Computed values

crystal  symmetry  system  theory  remark  result
wet-etch step in which aqueous NH₂O⁻ breaks the Ge-Si bond of the SiGe cluster model GeH(SiH₃)(OH)-SiH₃  -  3 further explicit waters, etchant at 1 mol/L, direct path with no adduct  PBE0-D3(BJ)/SMD//B3LYP-D4  this method missed its lab check; ωB97M-V's barriers for Ge and SiGe are far above those from measured etch rates  Gibbs energy of activation at 25 °C taken as the largest increase from the reactants or any preceding minimum 90.7 kJ mol⁻¹; log10 of the Eyring rate constant per bond (s⁻¹) at 25 °C and 1 M etchant -3.1
amorphous In-Ga-Zn oxide (In:Ga:Zn = 2:1:2)  -  Ga atom (neighbours O at 1.84, 1.90, 1.93 and 1.98 Å; H at 1.89 Å; nearest metal Zn at 2.89 Å; 1.89 Å from the defect) at an O vacancy holding one H (charge 0; as H on metal; the missing O was bonded to 2 In and 1 Ga; nearest metals Ga at 1.6 Å, In at 1.7 Å, Ga at 3.3 Å, In at 3.4 Å and Zn at 3.5 Å)  r²SCAN  a learned potential made the glass; it may ionize in a larger cell; this form is never the stable one in HSE06  s-like net spin within the atom's PAW radius 0.002 electrons; p component of the local spin magnetization in the PAW sphere 0.006 electrons; net spin of d character in the atom's projector augmented-wave sphere 0.004 electrons
Si(110) slab with H atoms on the remaining surface sites  -  band of the bend of SiH bonded to Ge and two Si (2 modes per cell) beside the reacting site before the step SiH2Cl2(g) → SiH2Cl* + Cl* (at two bonded surface atoms (bare Ge and bare Ge)), 1.3 nm² cell  r2SCAN+rVV10  not checked against measurements  infrared intensity I_⊥ (per cell, field perpendicular to the surface plane) 1.8 km/mol
N₂ on an aminated monoclinic HfO₂(001) slab with 3.8 bridging NH₂ and 3.8 bridging OH per nm²  -  coverage 0.95 per nm², intact  r2SCAN+rVV10  not checked against measurements; the surface is metastable, as it has a lower form  adsorption energy, negative when adsorption is favourable -0.25 eV
amorphous In-Zn-O with In:Zn = 1:2  -  O atom (neighbours Zn at 1.86 Å (which has 4 O), Zn at 1.90 Å (4 O), Zn at 1.90 Å (4 O)), defect-free, quenched sample 6, 1 eV broadening, energy scale calibrated to ZnO's measured peak  LAK with a full core hole on r2SCAN geometries  such values missed their lab check; a learned potential made the glass  E_onset (O K-edge, σ = 0.25 Mb) 531.45 eV; intensity-weighted mean energy of the O K-edge absorption (528–548 eV) 538.40 eV; O K-edge NEXAFS peak position (1st of 3) 534.1 eV; O K-edge NEXAFS peak energy (2nd peak out of 3) 537.2 eV; photon energy at the 3rd of 3 O K-edge absorption maxima 539.7 eV
Mo3Si  Pm-3n  dissolved Ge, rich limits set by the pure elements or spontaneous vacancies, ignoring other compounds  PBEsol on r2SCAN geometries  the same calculation in r2SCAN missed its lab check; this route is in doubt  activation energy for Mo-vacancy-mediated diffusion at equilibrium under Mo-rich conditions, referenced to the most stable site 6.68 eV; Q (V_Mo mechanism, equilibrium, Si-rich, from the most stable site) 4.22 eV
hexagonal tungsten carbide (WC)  No. 187  helium trapped by the carbon vacancy, He next to 4 W and 1 C  RPBE on rescaled r2SCAN geometries  not checked against measurements  binding energy E_b between the vacancy and the He interstitial (zero-point vibrations omitted, positive if binding is favourable) 1.55 eV; energy released when the vacancy captures an interstitial He atom (positive if exothermic, with r²SCAN zero-point correction) 1.59 eV
HI adsorbed on Ru(0001) precovered with 5.9 Cl per nm²  -  1.02 nm² cell  RPBE//rev-vdW-DF2  the same calculation in rev-vdW-DF2 missed its lab check on clean surfaces  surface binding energy of the adsorbate, E_b (negative if bound) -0.12 eV
wurtzite AlN  -  Ge_Al–Hf_Al, charge +1, spin 1/2, about C1 symmetry, nucleus: N with 3 Al at 1.89 to 1.92 Å and 1 Ge at 1.91 Å, 1.91 Å from the atom with the most spin  HSE  this charge is never the stable one  integrated p spin density inside the atomic PAW sphere 0.058 electrons
Ge (Fd-3m) with O on 0.781% of the Ge sites (3.4×10²⁰ cm⁻³)  -  periodic array of neutral dopants, at the undoped r2SCAN lattice, site symmetry mm2, no spin-orbit coupling, conduction band edge taken at L  LAK on r2SCAN geometries  not checked against measurements; another form is close in energy, and other methods may prefer it; its carriers are neither clearly free nor bound  calculated mean energy of the in-gap impurity band above the valence band maximum 0.32 eV; calculated in-gap impurity band minimum (energy above the VBM) 0.10 eV; calculated top of the impurity band in the band gap, measured from the valence band maximum 0.56 eV; filling fraction of the dopant-induced band in the gap 1 %; O contribution to the impurity band in the band gap 3 %; weight of the in-gap impurity band on the neighbors of O 39 %
TaCl₅···GeH₃ pre-reaction complex for gas-phase abstraction leading to TaCl₄ + GeH₃Cl  -  doublet  ωB97M-V//ωB97X-D3(BJ)  not checked against measurements; strong spin-orbit coupling is left out  298 K enthalpy referenced to the isolated reactants -29.2 kJ mol⁻¹
pristine (101) facet of anatase TiO₂  -  F atom (in ClF2; bonded to Cl; F-Cl 1.64 Å) of reacted ClF3 (split into ClF2 (on O) and F (on Ti)), coverage 0.86 per nm²  PBEsol ΔSCF on r2SCAN+rVV10 geometries  not checked against measurements; other products may be lower; less sure, as electrons probably drifted into a level that the hole pulls down  E_B(F 1s) minus mean E_B of the 3 F bonded to Cl in gaseous ClF₃ -1.29 eV
monoclinic ZrO2  P21/c  Ca on Zr's site next to Cl on O's site, charge -2, spin 1/2, on the O site with 3 Zr at a mean 2.09 Å, about C1 symmetry, nucleus: Zr with 7 O at 2.06 to 2.29 Å, 5.56 Å from the atom with the most spin  HSE  hardly checked against measurements for such a metal; the orbital term is left out, and may be large; the isotropic part lacks core polarization  ⁹¹Zr dipolar hyperfine term T (A∥ = a_iso + 2T) 0.33 MHz
hexafluorobutadiene adsorbed on bare In0.5Ga0.5As(110)  -  coverage 0.69 per nm², intact  r2SCAN+rVV10  the alloy is an ordered stand-in  length of the shortest adsorbate-to-surface C-Ga bond 2.05 Å; length of the shortest adsorbate-to-surface C-As bond 2.00 Å; largest C-C bond length change upon adsorption 0.177 Å; largest C-F bond length change upon adsorption 0.097 Å
amorphous In-Ga-O with In:Ga = 1:1  -  O atom (bonded to 5 In; 3.00 Å from the defect) at an O vacancy (charge +2; the missing O was bonded to 4 In; nearest metals In at 2.1 Å, In at 2.2 Å, In at 2.2 Å, In at 2.2 Å and Ga at 3.4 Å)  r²SCAN  such values missed their lab check; a learned potential made the glass  ¹⁷O C_Q 1.31 MHz; η (EFG) 0.32
water attack on cluster-modeled GaAs (GaCl₂(H₂O)-AsH₂) with Ga-As bond rupture in aqueous solution  -  3 further explicit waters, in pure water, hydrolysis  LC-ωPBE-D3(BJ)/SMD//B3LYP-D4  this method missed its lab check; in ωB97M-V/SMD it lies below a neighboring minimum, so is no barrier from that side; includes the metal's uptake of water; the metal may hold too few waters  Gibbs energy of the Ga–As cleavage transition state (TS2) at 25 °C measured from the reactants at infinite separation 21.5 kJ mol⁻¹
interstitial C near the interface of amorphous Al2O3 on amorphous InGaZn4O7  -  0.1 Å into the amorphous Al2O3 from interface 2, bonded to 2 O + 1 Zn at charge +3, bonded to 1 Ga + 1 O + 1 Zn at charge 0  HSE  one site in one model  net spin magnetic moment in charge state 0 0.00 μ_B; d(C–O), shortest bond of the C atom, q = 0 1.214 Å; IAO-based partial atomic charge on C at total charge 0 -0.28 e
single Al atom on pristine α-Al₂O₃(0001)  -  -  transition-state theory on r2SCAN+rVV10  this method missed its lab check on barriers; the prefactor is assumed, and may be tenfold off  hopping rate per path in the easiest direction at 25 °C 0.0093 s⁻¹; hopping rate per path in the easiest direction at 100 °C 11 s⁻¹; hopping rate per path in the easiest direction at 250 °C 39000 s⁻¹; hopping rate per path in the easiest direction at 400 °C 3.8e+06 s⁻¹
Si(OSiH₃)₂(CH₃)–OSiH₃ + H₃PO₄·H₃O⁺ (aqueous Si–O cleavage, low-k OSG cluster model)  -  3 further explicit waters, etchant at 1 mol/L, its parts already together, direct path with no adduct  r2SCAN-D4/SMD//B3LYP-D4  this method missed its lab check  ΔG(separated reactants → reactant complex) at 25 °C 29.0 kJ mol⁻¹; Gibbs free energy of the transition state (Si–O formation, Si–O cleavage and 2 H transfers) relative to the separated reactants at 25 °C 81.1 kJ mol⁻¹; Gibbs free energy change from the separated reactants to the product complex at 25 °C 37.0 kJ mol⁻¹
a bilayer of GaSe-type GaInS2 (S-Ga-In-S from the bottom) on GaSe-type GaInS2 (S-In-Ga-S from the bottom) in AbbA BccB stacking  -  sites lettered from the bottom, anions in capitals  LDA  not checked against measurements  valence band edge referenced to the upper vacuum level -6.413 eV; conduction band edge E_c relative to the vacuum level on the upper side -4.806 eV
reaction iPr-amd* → CH3CH(CH3)NC(CH2)NCH(CH3)CH3* + H* on Al/Cu-terminated η2-CuAl(001) (axes b < c < a)  -  iPr-amd: N,N'-diisopropylacetamidinate  harmonic transition-state theory on rev-vdW-DF2  this method missed its lab check on barriers  log10 of the rate constant of the forward reaction in s⁻¹ at 200 °C -0.1; log10 of the rate constant of the forward reaction in s⁻¹ at 300 °C 2.2; log10 of the rate constant of the forward reaction in s⁻¹ at 400 °C 3.8; common logarithm of the rate constant of the back reaction in s⁻¹ per site, at 300 °C and unit coverages 5.1
complex of one oxygen vacancy and 2 hydrogen atoms near the a-ZrO₂/a-SiO₂ interface  -  0.3 Å into the amorphous ZrO2 from interface 1  HSE  one site in one model  net spin magnetic moment in charge state +2 0.00 μ_B
Ir(CH2CHCHCH2)Cp adsorbed on Ir(111) precovered with 5.6 CO per nm²  -  1.61 nm² cell  rev-vdW-DF2  -  net adsorbate charge (Bader partitioning of the electron density) 0.44 e; adsorption-induced work function change -1.28 eV; highest unscaled harmonic adsorbate frequency ω_max 3159 cm-1
zincblende InP  -  Cd_In–Cd_In, charge -1, spin 1/2, about C2v symmetry, nucleus: In with 4 P at 2.54 to 2.57 Å, 4.88 Å from the atom with the most spin, mean of 4 alike  DD-PBE0 on HSE06 geometries  probably depends on the cell's size; the isotropic part lacks core polarization  ¹¹⁵In isotropic hyperfine constant -27.2 MHz; anisotropic ¹¹⁵In hyperfine interaction constant b (A∥ = a + 2b) -0.65 MHz